First-principles data

[GGA-PBEsol] Y5InAl2 in Fmmm, neutral Y-on-In antisite, 32-atom cell: D(E) averaged from about 0.4 eV below to about 0.4 eV above E_F = 1.264 states/eV per atom
[rev-vdW-DF2] AlTa₂ in I4₁/amd, Ti_Ta defect (next to 6 Al and 6 Ta), 1/16 substitution: D(E) averaged from about 0.4 eV below to about 0.4 eV above E_F = 0.554 states/eV per atom